thermal ALD of iridium films on Ir(111) from IrCl3, with (CH3)2NNH2 as the second reactant, doses: 10 Pa for 2 s then 100 Pa for 10 s, with 5 s purges by a mean-field microkinetic model on RPBE//rev-vdW-DF2 (worse than guessing on published processes) (remark: this model missed its lab check; unlimited, CVD-like growth from an endless supply of gas, with solid C favoured) => net GPC (Ir, 300 °C) 14 atoms/nm²